Calculated properties

C-type Y2O3, V(O)–Si(Y), ground-state configuration in each charge state by HSE06 (remark: not checked against measurements) => relaxation volume (charge +1, Fermi level at the valence band top) -8.9 Å³, relaxation volume (charge +1, Fermi level at the conduction band bottom) -4.2 Å³, slope of the formation energy with tensile biaxial strain in the (001) plane (charge +1, Fermi level at the valence band top, minimum over orientations) 39 meV/%, slope of the formation energy with tensile biaxial strain in the (001) plane (charge +1, Fermi level at the valence band top, maximum over orientations) 107 meV/%, slope of the formation energy with tensile strain under uniaxial stress along [110] (charge +1, Fermi level at the valence band top, minimum over orientations) 3 meV/%, slope of the formation energy with tensile strain under uniaxial stress along [110] (charge +1, Fermi level at the valence band top, maximum over orientations) 62 meV/%
pristine RuAl(110), C atom (bonded to 3 H and N) of intact adsorbed MeNH2, adsorbed at an areal density of 1.00/nm² by PBEsol ΔSCF on r2SCAN+rVV10 geometries (remark: not checked against measurements) => core-level C 1s binding-energy shift (relative to C bonded to 3 H and N in gaseous MeNH2, after adding the adsorbate-free surface's work function) -0.90 eV
the gas-phase reaction Si(CH3)3(OCH(CH2N(CH3)2)(CH3)) → CH3N(CH3)CH2CHCH2 + Si(CH3)3(OH) by ωB97M-V//PBE0-D3(BJ) (remark: not checked against measurements) => reaction enthalpy at 298 K 66.9 kJ/mol
clean Si(001)-2×1, reaction BH3(g) → BH2* + H* (dissociative adsorption) at neighbouring atoms of two dimers in one row (bare Si and bare Si), 2.36 nm² cell by HSE06-D3(BJ)//r2SCAN+rVV10 (remark: not checked against measurements) => adsorption energy before reaction (negative if bound) -2.14 eV, reaction energy (from the separated reactants to the product, at the best site found) -2.43 eV
Cu [Fm-3m], Mo-B pair (Mo on Cu's site and interstitial B), 108-site supercell, 2.29 Å apart, sharing 3 host neighbours, B beside 6 Cu by r2SCAN => shortest B-Cu distance 1.93 Å
fcc Cu(111) / 7 atomic planes of Ta-terminated rock-salt TaN(111) / 3 atomic planes of bcc Ta(110) / fcc Cu(111) junction, listed from the bottom up, matched at 19:13:14:19 surface cells, strained by up to 3.9%, each crystal's close-packed rows turned from the last one's by 10° then 16° then 7°, the two leads aligned by r2SCAN (remark: an idealized interface) => net Bader charge per area of the lower Cu -4.9 e/nm², net Bader charge per area of the TaN 4.5 e/nm², net Bader charge per area of the Ta 4.3 e/nm², net Bader charge per area of the upper Cu -3.8 e/nm²
e + FeBr2(CO)2 → Br + FeBr(CO)2+ + 2e (dissociative ionization, gas phase) by ωB97M-V//ωB97X-D3(BJ) (remark: not checked against measurements) => thermochemical threshold energy at 0 K 10.49 eV
N_O in amorphous In-Ga-Zn-O (In:Ga:Zn = 1:4:1), n-type limit (EF at the CBM), references ½N2 and ½O2 by HSE06 (remark: a learned potential made the glass; not checked against measurements, and a related check on crystals missed) => standard deviation over sites of the formation energy (charge +1) 0.42 eV, standard deviation over sites of the formation energy (charge -1) 0.31 eV
the gas-phase ligand exchange InF3 + BH3 → InHF2 + BH2F by CCSD(T)//ωB97X-D3(BJ) (remark: not checked against measurements) => reaction enthalpy at 298 K -129.1 kJ/mol
amorphous La2O3 on amorphous SiO2, O atom (bonded to 2 Si at 1.63 Å with an angle of 155°; 1.0 Å into the amorphous SiO2 from the interface) in a stack by HSE06 (remark: one small model of the interface) => intrinsic-atomic-orbital (IAO) charge of O (ground state) -0.93 e
bixbyite In2O3, O(i), charge -1, spin 1/2, about C1 symmetry, nucleus: In with 7 O at 2.15 to 2.42 Å, 2.15 Å from the atom with the most spin by PBEsol on HSE06 geometries (remark: this charge is never the stable one; the isotropic part lacks core polarization) => isotropic ¹¹⁵In hyperfine coupling a -96.5 MHz, axial ¹¹⁵In hyperfine coupling b (A∥ = a + 2b) -2.45 MHz
pair of neutral O and Lu atoms in vacuum, lowest electronic state found, relative to the separated-atom limit by scalar-relativistic r2SCAN (remark: not checked against measurements) => interaction energy (0.5 Å apart) 831.1 eV, interaction energy (0.6 Å apart) 453.2 eV, interaction energy (0.7 Å apart) 250.1 eV, interaction energy (0.8 Å apart) 138.8 eV, interaction energy (0.9 Å apart) 77.28 eV, interaction energy (1 Å apart) 42.70 eV